Computed values

Crystal, Case, Method, Remark, "Infrared intensity I⊥ (per cell, field perpendicular to the surface plane) [km/mol]"
hydroxylated (101) face of α-cristobalite SiO2 with 4.9 OH nm⁻² present as single silanols, "band of the bend of OH bonded to Hf and Si (one mode per cell) at the reacting site after the step Ga-O-H* + HfCl4 → Ga-O-HfCl3* + HCl (earlier: GaMe3 binds at O-H and loses Me as CH4, then H2O replaces the grafted group's Me with OH, releasing CH4 (twice)), 1.6 nm² cell", rev-vdW-DF2, not checked against measurements; the product may have lower forms, 67